DFT (r2SCAN) gives Ga<sub>2</sub>LaNi<sub>4</sub>Sr<sub>2</sub> (No. 12) an elastic constant (C46) of 9.8 GPa. DFT (r2SCAN) gives Ga<sub>5</sub>MgRu<sub>6</sub> (No. 71) an elastic constant (C44) of 120 GPa, an elastic constant (C55) of 70.4 GPa and an elastic constant (C66) of 116 GPa.